* rhodium diselenide (Pnma, No. 62): r2SCAN meta-GGA shear modulus 47.9 GPa, Young's modulus 124 GPa, Poisson ratio 0.30, density 7.34 g/cm³, hydrostatic bulk modulus 102 GPa, universal anisotropy index 0.24 [observed: RhSe2 (pyrite, Pa-3): density 8.012 g/cm³ (powder, X-ray density)]